Computed values

Compound, Case, Method, Remark, ¹⁷O C_Q [MHz]
amorphous form of InGaZnO4, "O atom (bonded to 1 Ga and 2 Zn at 1.84 to 1.97 Å), defect-free, melt-quenched sample 2", HSE06 on r2SCAN geometries, such values missed their lab check; a learned potential made the glass, 6.11